1. NbWSe4 in P-6m2, neutral Nb vacancy, 24-atom cell, from the pure elements: PET-MAD-S 1.6 (machine-learned potential) (remark: doubtful: it includes the strain energy of another functional's geometry) E_form 4.76 eV
2. zinc-blende AlAs in F-43m, (110) surface, 8.1 Å film: PBEsol+D3(BJ) electron affinity χ 4.18 eV; vs measured: AlAs (F-43m): electron affinity 3.5 eV (approximate value)